Computed values

Task: estimate the detailed balance with unit sticking on rev-vdW-DF2 result for Ti(CH3)Cl3* on Al-terminated Al3Ti(110) (remark: this method missed its lab check on binding energies).
Answer: base-10 logarithm of the desorption rate constant in s⁻¹ at 200 °C -4.4, base-10 logarithm of the desorption rate constant in s⁻¹ at 300 °C -0.4 and base-10 logarithm of the desorption rate constant in s⁻¹ at 400 °C 2.3